First-principles data

Calculations on Mo2 N3 V1 [P-3m1] with DFT (r2SCAN) yield a theoretical bandgap energy of 0.0 eV.